According to r2SCAN, Y₄Ru₄Ga (C2/m, No. 12) has an electronic density of states near the Fermi level (within about 0.4 eV) of 0.745 states/eV per atom.